First-principles data

According to HSE06, Sr on Hf's site next to interstitial Li in monoclinic HfO2 (space group P21/c) (charge 0, spin 1/2, about C1 symmetry, nucleus: O with 1 O at 2.11 Å and 4 Hf at 2.17 to 2.70 Å, with the most spin) (remark: this charge is never the stable one) has a ¹⁷O isotropic hyperfine coupling constant of -79.6 MHz, an electron–nuclear dipolar coupling constant T for ¹⁷O (A∥ = A_iso + 2T) of -88.4 MHz, a ¹⁷O quadrupole coupling constant of -8.39 MHz, a η_EFG of 0.14, a Voronoi spin population of the atom of 0.541 electrons and a s-projected spin magnetization within the atom's PAW sphere of 0.013 electrons. At the r2SCAN on HSE06 geometries level, the strontium-niobium pair (Sr_Zr–Nb_Zr) in monoclinic zirconium(IV) oxide (charge -2, spin 1/2, about C1 symmetry, nucleus: O with 1 Zr at 1.99 Å, 1 Nb at 2.01 Å and 1 Sr at 2.44 Å, 2.01 Å from the atom with the most spin) (remark: in a test radical the isotropic part was over 25% off the all-electron value) shows a ¹⁷O isotropic hyperfine coupling constant of 0.72 MHz and an electron–nuclear dipolar coupling constant T for ¹⁷O (A∥ = A_iso + 2T) of -3.48 MHz.